triclinic CuMoSe4 in P-1 (P-1 order with 67% unlike pairs) was studied in DFT-HSE06 (remark: doubtful: it includes the strain energy of another functional's geometry), where its energy relative to the P-1 order with 0% unlike pairs equals 23.81 meV/atom.